Calculated properties

Task: estimate the r2SCAN result for Ti13Ir8Sn3O4 [#166].
Answer: ρ_calc 10.59 g/cm³, cohesive energy (E_coh) 6.31 eV atom⁻¹ and DOS at the Fermi level 0.527 per eV per atom

Q: What does r2SCAN give for MgTiCu [#129]?
A: The ρ_calc is 4.60 g/cm³, the decomposition energy (negative if stable) is 0 meV per atom, the cohesive energy (E_coh) is 3.53 eV atom⁻¹ and the DOS at the Fermi level is 0.35 per eV per atom.